Calculated properties

Formula; Symmetry; System; Method; Remark; Result
K2CuVS4; No. 70; P-for-S substitution, 1 in every 16 substituted; DFT-HSE06; -; "lattice constant a 5.435 angstrom; b lattice parameter 13.10 angstrom; cell parameter along the c axis 23.01 angstrom; average distance from the impurity site to the 2 nearest atoms 2.237 angstrom; change in average atomic volume 0.635 %"
AuAgSn2 (001); No. 11; 14.1 Å thick film; DFT-r2SCAN; -; surface formation energy 0.4 J m-2
MgY2GeO6; No. 148; neutral Ge vacancy, 40-site supercell; r2SCAN+rVV10; -; "total spin moment per cell 4 μ_B; highest spin moment of any atom 0.529 μ_B"
TlGeF2Br; No. 11; free-standing 2D crystal, 3L; rVV10; -; VBM depth below vacuum 5.9 eV
Y2AuSi2; No. 127; -; DFT-PBEsol; without LO-TO splitting; ω_max(Γ) 381 cm⁻¹
CaSc2Zn9 (100); No. 12; 4.3 Å thick film; SG4; -; E_vac − EF 3.8 eV
MoMn2B4; No. 71; neutral B vacancy (9-fold site), 35-site supercell; DFT-r2SCAN; -; "N(E) within ~0.4 eV of EF 0.307 states/eV per atom; spin polarization P close to the Fermi level -17.54 %; total spin moment per cell 22.77 μ_B; highest spin moment of any atom 2.677 μ_B"
La3RhPt2In3; No. 189; -; MACE-MPA-0 (machine-learned potential); -; atomic volume 24 Å^3/atom
YTe2; P4/nmm; (100) surface, 15.3 Å film; HSE12s; doubtful: it includes the strain energy of another functional's geometry; surface formation energy 0.4 J m-2
V10Mo; C2/m; (001) surface, 16.8 Å film; DFT-r2SCAN; -; N(E) within ~0.2 eV of EF 1.450 states/eV per atom
La4SbSe2S (110); No. 74; 6.1 Å thick film; DFT-r2SCAN; -; N(E) within ~0.2 eV of EF 0.439 states/eV per atom
Cd3ZnSeTe3; No. 25; Ga-for-Cd substitution (next to 1 Se and 3 Te), 1 in every 12 substituted; DFT-r2SCAN; doubtful; substitutional energy 1.1 eV
UTcC2; No. 62; -; DFT (LDA); -; N(E) within ~0.4 eV of EF 1.125 states/eV per atom
Ti2OsRu3Si2; No. 224; -; PET-OMAD-S (machine-learned potential); -; "shear sound speed (polycrystalline) 3.658 km s⁻¹; θD^el 513.4 K"
RhSbO4 (010); No. 14; 6.9 Å thick film; MS-PBEl; doubtful: it includes the strain energy of another functional's geometry; surface formation energy 1.2 J m-2
WTiSiGe3; C2; (100) surface, 10.5 Å film; PBEsol+DMFT; -; "maximum long-time d-shell magnetic moment in the paramagnetic phase 0.150 μ_B; maximum short-time (τ = 0) d-shell moment 1.639 μ_B; quasiparticle mass renormalisation 1.058"